First-principles data

gaseous Mn(iPr-amd), name: (N,N'-diisopropylacetamidinato)manganese by ωB97M-V//ωB97X-D3(BJ) → Mn 4s component of the MO emptied upon vertical ionization 68 %, N 2p component of the MO emptied upon vertical ionization 10 %, weight of the vertical-ionisation hole orbital outside the span of the occupied free-atom shells 14 %, root-mean-square (RMS) radius of the orbital from which the electron is removed in vertical ionization 1.9 angstrom
gaseous Mn(MeCp), name: (methylcyclopentadienyl)manganese by ωB97M-V//ωB97X-D3(BJ) → Mn 4s component of the MO emptied upon vertical ionization 87 %, weight of the vertical-ionisation hole orbital outside the span of the occupied free-atom shells 8 %, root-mean-square (RMS) radius of the orbital from which the electron is removed in vertical ionization 1.8 angstrom